[r2SCAN+rVV10] F3SrTl (space group R3c): bulk elastic modulus = 33 GPa